DFT results

1. Na3InP2O8 in C2/m, neutral Na vacancy (6-fold site), 42-atom cell: PBEsol (remark: doubtful) total magnetization of the cell 0.396 μ_B, maximum atom-resolved spin moment 0.034 μ_B
2. CaPdO3 in Cmcm, neutral Pd-on-Ca antisite, 30-atom cell: PBEsol+SOC total magnetization of the cell 1.984 μ_B, maximum atom-resolved spin moment 0.897 μ_B, maximum absolute site-resolved orbital moment m_orb 0.188 μ_B
3. KAgCl3 in C2/c, neutral Cl vacancy (2-fold site), 30-atom cell: vdW-DF (remark: doubtful) total magnetization of the cell 1 μ_B
4. CaIn2TiO6 in #146, neutral vacancy on the titanium sublattice, 40-atom host supercell: N12 total magnetization of the cell 4.001 μ_B, maximum atom-resolved spin moment 0.530 μ_B
5. Mo3VSe4Te4 in #156, neutral vacancy on the tellurium sublattice (site 3 of 4), 36-atom host supercell: BEEF-vdW (remark: doubtful: the moment doesn't fit the electron count, so bands are partly filled on this k-mesh) total magnetization of the cell 2.821 μ_B, maximum atom-resolved spin moment 0.925 μ_B
6. wurtzite ZnO in P63mc, Pd substituting for Zn, 1 in 18: r²SCAN+rVV10 total magnetization of the cell 2 μ_B, maximum atom-resolved spin moment 1.147 μ_B
7. CdZnGeO4 in #24, neutral vacancy on the germanium sublattice, 28-atom host supercell: PBEsol total magnetization of the cell 4 μ_B, maximum atom-resolved spin moment 0.616 μ_B
8. SbTe in #164, antimony-site tantalum (site 1 of 3), 1/18 substitution: r²SCAN+rVV10 total magnetization of the cell 1.996 μ_B, maximum atom-resolved spin moment 1.105 μ_B